Calculated properties

bare (-111) surface of monoclinic ZrO2, surface Zr atom (bonded to 6 O and H; 0.8 Å below the adsorbate-free surface's top heavy atom; one of 2 alike) beside reacted trisilylamine (split into SiH3 (on O) and H6NSi2 (on Zr)), adsorbate coverage of 0.75 per nm² | r2SCAN ΔSCF on r2SCAN+rVV10 geometries (remark: its lab check passed, but had no case like this; other products may be lower; less sure for a transition metal in a compound) | core-level Zr 3d5/2 binding-energy shift (relative to the substrate's own line): -0.14 eV | initial-state part of the Zr 3d5/2 shift (relative to the substrate's own line): -0.22 eV | final-state (screening) part of the Zr 3d5/2 shift (relative to the substrate's own line): 0.08 eV
InGaZnO4 (amorphous, 6.9 surface OH per nm²), Zr atom (bonded to 4 Cl, and to 2 O of the surface) of intact adsorbed ZrCl4, adsorbate coverage of 0.86 per nm² | PBEsol ΔSCF on r2SCAN+rVV10 geometries (remark: not checked against measurements; one small patch, and a learned potential made the glass; the surface is metastable, as it has a lower form; a bond of the surface opens; less sure for a transition metal in a compound) | core-level Zr 3d5/2 binding-energy shift (relative to Zr bonded to 4 Cl in gaseous ZrCl4): -2.90 eV